Simulation summary

compound	space group	case	theory	remark	result
Mg2Cd3HgS6	Cm	As substituting for S (next to 3 Cd and 1 Mg), 1 in 18	PBEsol	-	total magnetic moment per cell 1 μB; largest local magnetic moment (spin contribution) 0.288 μB
RuRh2Pd	#123	(110) face, 7.6 Å slab	r2SCAN	-	surface energy γ 2.52 J m⁻²
ordered BeHgS0.5Te1.5	#25	vanadium incorporated on the beryllium sublattice (next to 4 Te), substitution level 1/8	r2SCAN	-	lattice parameter along the a axis 4.127 angstrom; lattice constant b 4.271 angstrom; c-axis length 12.16 angstrom; ⟨d⟩ from the doped site to its 4 NNs 2.689 angstrom; ΔV/V (per-atom volumes) 2.225 %
YSeF	P-6m2	-	r2SCAN+D3(BJ)-ATM+SOC	-	theoretical largest energy gap near the Fermi level 1.736 eV; theoretical energy separation between the highest filled and lowest empty states 1.736 eV
Ag4Cu	#166	(0001) face, 11.4 Å slab	PBEsol	-	WF 4.68 eV
ZrMoTe4	#8	atomically thin sheet, number of layers: 1	r2SCAN+rVV10	-	E_form -0.45 eV per atom
LaPd5Ag2	#139	(100) face, 10.4 Å slab	r2SCAN+rVV10+SOC	-	WF 4.20 eV
Sc4SiPS2	I-4m2	(100) surface, 7.9 Å film	r2SCAN+rVV10	doubtful	density of electronic states g(E) within roughly 0.2 eV on either side of the Fermi level 0.280 states/eV per atom
NbMnCoGa	F-43m	(110) surface, 4.2 Å film	LDA	-	theoretical bandgap 0.00 eV
ordered Sr0.5Ca0.5F	#166	-	HSE06	-	polycrystalline shear modulus in the Voigt-Reuss-Hill approximation 21.41 GPa; polycrystalline Young's modulus (Hill) 55.14 GPa; C11 72.10 GPa; C12 30.36 GPa; C13 27.38 GPa; C33 75.69 GPa
Zr5N5O2	#12	neutral Vac_Zr (next to 5 N and 2 O), 36-site supercell	PBEsol	-	density of electronic states g(E) within roughly 0.4 eV on either side of the Fermi level 0.176 states/eV per atom
MgAg2SiTe4	#121	(100) face, 6.3 Å slab	HSE06	doubtful: the cells may differ in a second way, such as a distortion that only some of them made, so their differences needn't come from the stated change	theoretical smallest direct gap 2.624 eV